First-principles data

Q: What does r2SCAN give for Tl2F5 (C2/c)?
A: The L* value is 22, the a* is 47, the b* value is 7 and the chroma C* is 47.

Task: estimate the r2SCAN result for Cu6ZnSn (P-6m2).
Answer: L* value 82, a* 8, b* value 8 and chroma C* 11